Calculated properties

Within HSE06 on r²SCAN+rVV10 geometries, a free-standing (011) film of 8 cation layers cut from polar orthorhombic (Pca21) HfO2 (polar axis c, with 1 × (O added as a peroxide) on each face per 37 Å² cell) (remark: not checked against measurements; the bare film is only metastable; it may have no barrier to the lower form; only metastable) is found to have a shift in bulk-based ionization potential from the bare-slab value (averaged over both surfaces) of 0.23 eV.